{"compound": "(10-10)-oriented Ti3PtC2 surface", "space_group": "#194", "method": "DFT (r2SCAN)", "work function [eV]": 4.2}
{"compound": "HfTiInN", "space_group": "P-3m1", "system": "(10-10) surface", "method": "DFT (r2SCAN)", "work function [eV]": 3.8}